Task: estimate the DFT-HSE06 result for Ta$_2$CrOs (#123).
Answer: volume 15 A^3/atom

Q: What does DFT-r2SCAN give for CaLaIrCo (#38)?
A: The density of states N(E) averaged over approximately E$_F$ ± 0.2 eV is 0.644 states/eV per atom, the average Fermi velocity is 2.580 10⁵ m/s, the spin polarization ratio near the Fermi energy is -32.36 % and the maximum spin magnetic moment on a single atom is 1.209 μB.

Q: What does HSE06+D3(BJ) give for Zr$_2$GeSbTe$_2$ (#115)?
A: The calculated band gap E$_g$ is 0.0 eV.

Task: estimate the DFT-HSE06 result for BaGe$_3$Te$_4$ (#6) (+1.5% biaxial strain in (100), no Poisson relaxation).
Answer: calculated minimum vertical band gap 0.914 eV